1. Y₅Ru₄Ga (P4/mmm, #123): r2SCAN+SOC (remark: doubtful) D(E) averaged from about 0.2 eV below to about 0.2 eV above E_F 0.633 states/eV per atom
2. α-Cu₃V₂O₈ (P1̄, #2), Al replacing Cu (4-fold site), 1 in every 6 substituted: PBEsol D(E) averaged from about 0.4 eV below to about 0.4 eV above E_F 0.257 states/eV per atom, spin polarization ratio near the Fermi energy -52.21 %, total spin moment per cell 3.999 Bohr magnetons, maximum site-projected spin moment 0.556 Bohr magnetons
3. SbSI (C2/m), Br substituting for I, 1 in 12: HSE06+D3(BJ) calculated widest DOS gap near the Fermi level E_F 1.981 eV, calculated energy gap between occupied and unoccupied states 1.981 eV; vs observed: undoped SbSI (phase not stated): optical gap = 1.79 eV (indirect forbidden gap, powdered single crystals, Kubelka-Munk fit, diffuse reflectance)
4. InSe (Cmcm, #63): r2SCAN+D3(BJ) unit-cell parameter a 4.023 Å, unit-cell parameter b 6.964 Å, unit cell dimension c 16.95 Å, calculated density 5.421 g cm⁻³, mean nearest-neighbour (NN) spacing 2.644 Å, mean nearest-neighbour (NN) distance of indium for a coordination number of 4 2.680 Å; vs observed: InSe (rhombohedral, R3m): density = 5.59 g/cm³
5. CsVSe2 (C2/c), (001) surface, 10.6 Å film: HSE06 (remark: doubtful: the run may have ended in a false, metastable or unconverged electronic or spin state) total magnetic moment per atom 0.4 Bohr magnetons per atom
6. Ga12TeSe5S4 (P2/m): PBEsol average volume per atom 20 Å3/atom
7. ordered Mg₂Si₀.₅Ge₀.₅O₄ (P3m1, #156): r2SCAN+D3(BJ) calculated energy band gap 4.8 eV
8. Sn₂Ge₃C (Cm, #8): optB86b-vdW D(E) averaged from about 0.4 eV below to about 0.4 eV above E_F 0.160 states/eV per atom
9. ZrVGe (I4/mmm, #139), (001) surface plane, 7.2 Å slab: PBEsol workfunction 3.1 eV
10. Na₄OI₂ (I4/mmm, #139), Se replacing I, 1 in every 10 substituted: PBEsol total spin moment per cell 1 Bohr magnetons, maximum site-projected spin moment 0.232 Bohr magnetons
11. SrRuNiSi2 (I-4m2), Pd substituting for Ni, 1 in 5: r2SCAN D(E) averaged from about 0.4 eV below to about 0.4 eV above E_F 0.396 states/eV per atom
12. V₈Ir (I4/mmm, #139), (100) surface plane, 17.8 Å slab: HSE06 calculated energy band gap 0.0 eV
13. WMoCrC₃ (P3m1, #156): PBEsol+DMFT largest long-lived d-shell local moment in the paramagnetic state 0.075 Bohr magnetons, largest instantaneous d-electron local moment 1.851 Bohr magnetons
14. RuPt (P4/nmm, #129), (110) surface plane, 7.6 Å slab: HSEsol D(E) averaged from about 0.2 eV below to about 0.2 eV above E_F 0.843 states/eV per atom
15. NaBi₂NbO₆ (P2₁/c, #14), (010) surface plane, 9.1 Å slab: r2SCAN VBM depth below vacuum 5.8 eV
16. TaMo3Ge4Si4 (Pm), Al substituting for Si (next to 3 Ge, 3 Mo, 2 Si and 2 Ta), 1 in 8: optPBE-vdW D(E) averaged from about 0.4 eV below to about 0.4 eV above E_F 0.322 states/eV per atom
17. AlB₂ (P6/mmm, #191), (112̄0) surface plane, 9.0 Å slab: PBEsol surface formation energy 2.4 J m-2
18. TiAgCuAl₉ (P4mm, #99), neutral Ag-on-Al antisite (next to 8 Al and 4 Ti), simulation box of 24 atoms: r2SCAN D(E) averaged from about 0.4 eV below to about 0.4 eV above E_F 0.416 states/eV per atom
19. UCu₂Ge₂ (I4/mmm, #139), Y replacing U, 1 in every 5 substituted: PBEsol+SOC D(E) averaged from about 0.4 eV below to about 0.4 eV above E_F 1.051 states/eV per atom, total spin moment per cell 8.594 Bohr magnetons, maximum site-projected spin moment 1.890 Bohr magnetons, max. abs. orbital moment on a single atom 2.592 Bohr magnetons
20. ordered BiSbSe₁.₅Te₁.₅, As replacing Se (3-fold site) in a sheet, 1 in every 6 substituted: PBEsol ΔE_sub 1.3 eV
21. CdInSbSe, (112̄0)-cut slab, about 9 Å thick, orientation given in the ordered crystal's axes, with arsenic in place of the outermost antimony: mTASK VBM depth below vacuum 5.4 eV
22. Sc₃Zr (P6̄m2, #187), Hf replacing Zr, 1 in every 9 substituted: PBEsol D(E) averaged from about 0.4 eV below to about 0.4 eV above E_F 1.575 states/eV per atom
23. Ni4TeSSe6 (Cm): MS0 (remark: doubtful: it includes the strain energy of another functional's geometry) ΔH_f -0.3 eV per atom
24. CoPS (Pmn21), (010) surface, 4.4 Å film: HISS calculated energy band gap 0.6 eV; vs observed: bulk CoPS (pyrite-type derivative, tetragonal): band gap = 0.4 eV (298 K)
25. Ga₅AlP₂Sb₄ (P3m1, #156), Cd replacing Al, 1 in every 4 substituted: PBEsol (remark: doubtful: the moment doesn't fit the electron count, so bands are partly filled on this k-mesh) total spin moment per cell 0.698 Bohr magnetons, maximum site-projected spin moment 0.065 Bohr magnetons
26. TiSiC2 (Pmc21): HSE06 calculated energy band gap 1.4 eV
27. Mg₂Rh₂Si (P4/mbm, #127), neutral C interstitial defect, simulation box of 40 atoms: optB88-vdW D(E) averaged from about 0.4 eV below to about 0.4 eV above E_F 0.315 states/eV per atom
28. KFeMo2O8 (P-3m1), (10-10) surface, 4.9 Å film: vdW-DF2 (remark: doubtful) VBM depth below vacuum 5.3 eV
29. La₃ScO₆ (Amm2, #38), F replacing O (next to 2 Sc), 1 in every 18 substituted: HSE06 calculated widest DOS gap near the Fermi level E_F 4.441 eV, calculated energy gap between occupied and unoccupied states 0.381 eV, total spin moment per cell 1 Bohr magnetons, maximum site-projected spin moment 0.103 Bohr magnetons
30. MgLa2 (Cmcm), (100) surface, 5.7 Å film: r2SCAN surface formation energy 0.8 J m-2
31. B2 CoFe: r2SCAN D(E) averaged from about 0.4 eV below to about 0.4 eV above E_F 0.441 states/eV per atom, spin polarization ratio near the Fermi energy -39.95 %, maximum site-projected spin moment 3.031 Bohr magnetons; vs observed: ordered moment = 3.05 μB (ordered CsCl type, for Fe, approximate)
32. Ba₃SrPt₂O₉ (P3̄m1, #164), K replacing Ba (9-fold site), 1 in every 6 substituted: PET-OMAD-S (machine-learned potential) ΔE_sub 3.7 eV